Crystal, Space group, Functional, Result
CaV2O6, C2/m, r2SCAN, calculated electronic band gap 3.20 eV
MoLi₂O₄, R-3, revPBE+D3, ε∞ 2.86